Calculated properties

Within DFT-PBE, Ti2SiGe (Pmmm) is found to have a density of states within about 0.2 eV of the Fermi level of 0.583 states/eV per atom.
TiVS₄ (#164) (in the TiSnS₄ lattice) was studied in r2SCAN+rVV10 (remark: doubtful), where its density of states within about 0.2 eV of the Fermi level equals 0.379 states/eV per atom and its spin polarisation near the Fermi level equals 84.97 %.
Within PBE+D3(BJ), PbMgSe2 (P-6m2) (remark: doubtful) is found to have a density of states within about 0.2 eV of the Fermi level of 0.238 states/eV per atom.
Within DFT-PBEsol, Zr₂NO (#166) (at p = 5 GPa) is found to have a density of states within about 0.2 eV of the Fermi level of 0.381 states/eV per atom and a mean Fermi velocity of 7.525 10⁵ m/s.
Li₄CdGeO₄ (#12) was studied in revTPSS, where its density of states within about 0.2 eV of the Fermi level equals 0.194 states/eV per atom.
Within DFT (LDA), Ti₂TaNbN₄ (#10) (shear strain of +1.2% between the [001] and [010] directions) is found to have a density of states within about 0.2 eV of the Fermi level of 0.437 states/eV per atom.
Within TPSS, Hf₂N₂Te (#164) is found to have a density of states within about 0.2 eV of the Fermi level of 0.119 states/eV per atom.
AlBP2 (P-3m1) was studied in PBE+D3(BJ), where its density of states within about 0.2 eV of the Fermi level equals 0.316 states/eV per atom.
Within DFT-PBE, NbCrSi (P-62m) (+1.6% uniaxial strain along [11-20], other dimensions held) is found to have a density of states within about 0.2 eV of the Fermi level of 0.557 states/eV per atom, an energy relative to the unstrained cell of 3.570 meV/atom and a uniaxial stress, positive in tension of 5.442 GPa.
Within DFT-r2SCAN, Pt₅Rh₃ (#139) (-0.5% (001) biaxial strain) is found to have a density of states within about 0.2 eV of the Fermi level of 1.707 states/eV per atom, an energy relative to the unstrained cell of 0.831 meV/atom and a mean in-plane stress, positive in tension of -1.750 GPa.
Within DFT-r2SCAN, a sheet of NbW2S3Se3 is found to have a density of states within about 0.2 eV of the Fermi level of 0.417 states/eV per atom.
YNbSe4 (P-6m2) (on the lattice of ScNbSe4) was studied in DFT (LDA), where its density of states within about 0.2 eV of the Fermi level equals 0.987 states/eV per atom.